DFT results

crystal & symmetry & case & method & remark & result \\
\hline
monoclinic Hf₄Ti₃N₇ & C2/m, monoclinic & uniaxial strain ∥ [010]: -2% & DFT-PBEsol & - & density of states within about 0.4 eV of the Fermi level 0.354 states/eV per atom; energy relative to the unstrained cell 5.812 meV/atom; uniaxial stress, positive in tension -8.872 GPa \\
rhombohedral Ti₃W₃Ru₇ & R3m, rhombohedral & - & DFT-PBEsol & - & density of states within about 0.4 eV of the Fermi level 1.188 states/eV per atom \\
BaMo6S8 & R-3 & +1.6% biaxial strain in the (0001) plane & DFT-PBEsol & doubtful & density of states within about 0.4 eV of the Fermi level 0.489 states/eV per atom \\
triclinic Ta₃WC₄ & P1̄, triclinic & ordered, space group C2/m, 42% unlike pairs & DFT (LDA) & - & density of states within about 0.4 eV of the Fermi level 0.326 states/eV per atom \\
orthorhombic Zr₂CN & Pmmn, orthorhombic & - & DFT-PBEsol & - & density of states within about 0.4 eV of the Fermi level 0.362 states/eV per atom; energy relative to the Pm order -2.809 meV/atom \\
monoclinic Ti₅Mo₂C₃N₄ & Cm, monoclinic & - & DFT (LDA) & - & density of states within about 0.4 eV of the Fermi level 0.416 states/eV per atom \\
orthorhombic CoRu₃Si₈ & Cmmm, orthorhombic & - & DFT-r2SCAN & - & density of states within about 0.4 eV of the Fermi level 0.411 states/eV per atom \\
trigonal Nb₂S₂SeTe & P3m1, trigonal & ordered, space group P3m1, 31% unlike pairs & PBE+D3(BJ) & doubtful & density of states within about 0.4 eV of the Fermi level 0.759 states/eV per atom \\
trigonal NbWSe₄ & P3̄m1, trigonal & same cell size and shape as NbWS₄ & DFT-PBEsol & doubtful & density of states within about 0.4 eV of the Fermi level 0.397 states/eV per atom \\
Ti3Mo3C4Si2 & P3m1 & +1.6% biaxial strain in the (0001) plane & DFT-PBE & - & density of states within about 0.4 eV of the Fermi level 0.495 states/eV per atom \\
tetragonal Ca₂Zr₂Ni₃O₈ & I4/mmm, tetragonal & - & DFT-PBEsol & - & density of states within about 0.4 eV of the Fermi level 0.480 states/eV per atom \\
hexagonal FeNiSn₂ & P6/mmm, hexagonal & external pressure of 6 GPa & PW91 & - & density of states within about 0.4 eV of the Fermi level 0.674 states/eV per atom; spin polarisation near the Fermi level -16.79 %; largest spin moment on one atom 1.854 μB \\
orthorhombic Ta₂NbN₃ & Imm2, orthorhombic & uniaxial strain ∥ [010]: -1.5% & DFT-PBEsol & - & density of states within about 0.4 eV of the Fermi level 0.091 states/eV per atom; energy relative to the unstrained cell 6.185 meV/atom; uniaxial stress, positive in tension -12.25 GPa \\
monoclinic Nb₃CN₂ & C2/m, monoclinic & -2.25% biaxial strain in (001), no Poisson relaxation & DFT-PBE & - & density of states within about 0.4 eV of the Fermi level 0.408 states/eV per atom; energy relative to the unstrained cell 26.69 meV/atom; mean in-plane stress, positive in tension -18.26 GPa \\
trigonal VSi₅C₆ & P3m1, trigonal & AFM, alternating (101̄0) planes & DFT-PBEsol & - & density of states within about 0.4 eV of the Fermi level 0.183 states/eV per atom; largest spin moment on one atom 0.000 μB; energy relative to the ferromagnetic start 9.10 meV per V atom \\
LiYZn6P5 & I4mm & - & DFT (LDA) & - & density of states within about 0.4 eV of the Fermi level 0.228 states/eV per atom \\